Simulation summary

We ran r2SCAN on La2YAgS5 (Cmc21) (remark: without LO-TO splitting) and found that its top zone-centre optical mode is 322 cm^-1.
When MnScF5 (No. 15) is calculated with r²SCAN+U (remark: without LO-TO splitting), the top zone-centre optical mode is 593 cm^-1.
We ran r²SCAN+rVV10 on SrLaAgSe2S (No. 63) (remark: without LO-TO splitting) and found that its top zone-centre optical mode is 249 cm^-1.
When CuMnTeS (No. 160) is calculated with r2SCAN (remark: without LO-TO splitting), the top zone-centre optical mode is 299 cm^-1.